Computed values

- CdS in I-4m2, at the lattice parameters of MnS: r2SCAN+SOC hole mass (harmonic mean over directions) 0.385 m_e [expt.: unstrained CdS (P63mc): hole mass 0.8 m_e (density-of-states)]
- La2Hf2O5Se2 in I4/mmm: r2SCAN hole mass (harmonic mean over directions) 0.585 m_e
- AsSeI in P-1, on the lattice of AsSI: rVV10 hole mass (harmonic mean over directions) 0.578 m_e
- RbAgSiBr6 in P312: rMS-RPBEl (remark: doubtful) hole mass (harmonic mean over directions) 4.796 m_e
- C16H28N2O2Hg in C2: r2SCAN+rVV10 hole mass (harmonic mean over directions) 4.551 m_e
- C4H10N2O2 in Pnma, +1.6% (100) biaxial strain, out-of-plane dimension fixed: PBEsol+D3 hole mass (harmonic mean over directions) 3.362 m_e
- Sr3MoO6 in P21/c, +2% (100) biaxial strain, out-of-plane dimension fixed: r2SCAN (remark: doubtful) hole mass (harmonic mean over directions) 4.385 m_e
- YAgSSe in P21, at 4 GPa: PBEsol hole mass (harmonic mean over directions) 0.435 m_e
- SnSb2O6 in P-31m: mBJ hole mass (harmonic mean over directions) 0.647 m_e
- HfS3 in P21/m: r2SCAN+D3(BJ) hole mass (harmonic mean over directions) 0.680 m_e
- hexagonal GaS, ε_[11-20] = +0.75%, uniaxial: r2SCAN+D3(BJ) hole mass (harmonic mean over directions) 0.476 m_e, energy relative to the unstrained cell 0.388 meV/atom, uniaxial stress, positive in tension 0.874 GPa
- La3Ga5SnO14 in P321: PBEsol hole mass (harmonic mean over directions) 3.266 m_e
- CsGa5S8 in C2/m: r2SCAN (remark: doubtful) hole mass (harmonic mean over directions) 0.842 m_e
- SiO2 in Cc, under +3% shear between [010] and [001]: PBEsol (remark: doubtful) hole mass (harmonic mean over directions) 2.342 m_e
- Mg3Cd2ZnSe6 in P-4m2: PBEsol hole mass (harmonic mean over directions) 0.345 m_e
- BTe in Fmm2, under +2.25% shear between [010] and [100]: TASK (remark: doubtful) hole mass (harmonic mean over directions) 0.261 m_e
- ordered Hg0.2Cd0.8S0.6Se0.4 in Imm2, at the lattice parameters of HgZn4S3Se2: PBEsol hole mass (harmonic mean over directions) 0.192 m_e
- C16H6Cl2N4 in P21/c: LDA hole mass (harmonic mean over directions) 2.163 m_e
- Pb7Se3Te4 in R-3m, ε_[0001] = -1.6%, uniaxial: r2SCAN hole mass (harmonic mean over directions) 0.130 m_e, energy relative to the unstrained cell 1.163 meV/atom, uniaxial stress, positive in tension -0.688 GPa
- As4SO7 in P-1: rev-vdW-DF2 (remark: doubtful) hole mass (harmonic mean over directions) 1.543 m_e
- SnC2O4 in C2/c: vdW-DF-cx (remark: doubtful) hole mass (harmonic mean over directions) 1.401 m_e
- Ag3Zn2F7 in I4/mmm, P = 16 GPa: PBEsol hole mass (harmonic mean over directions) 2.604 m_e
- B1 SrO, biaxially strained by +3% in the (110) plane: r2SCAN hole mass (harmonic mean over directions) 0.952 m_e, energy relative to the unstrained cell 17.16 meV/atom, mean in-plane stress, positive in tension 5.288 GPa
- CH4N2Se in Pmc21, under +5.4% shear between [100] and [001]: r2SCAN hole mass (harmonic mean over directions) 1.190 m_e
- KMnBiCl6 in P312: r2SCAN (remark: doubtful) hole mass (harmonic mean over directions) 3.736 m_e
- Na4Ba2SrCaBi4 in C2/m: r2SCAN hole mass (harmonic mean over directions) 0.134 m_e
- BaTa2S6 in C2/m, +2% biaxial strain in the (100) plane, other dimensions held: r2SCAN (remark: doubtful) hole mass (harmonic mean over directions) 0.655 m_e
- C26H16Se2 in P2/c: HLE16 (remark: doubtful) hole mass (harmonic mean over directions) 5.867 m_e
- ordered Sr0.5Ca0.5SO4 in R-3, ε_[0001] = +1.6%, uniaxial: LAK hole mass (harmonic mean over directions) 2.734 m_e
- InAsS in C2/m: TASK hole mass (harmonic mean over directions) 1.168 m_e
- Ca2CdSeO6 in Fm-3m: SCAN hole mass (harmonic mean over directions) 1.235 m_e
- Li2CN2 in I4/mmm, biaxially strained by +0.5% in the (001) plane: LDA hole mass (harmonic mean over directions) 1.044 m_e, energy relative to the unstrained cell -0.032 meV/atom, mean in-plane stress, positive in tension 0.364 GPa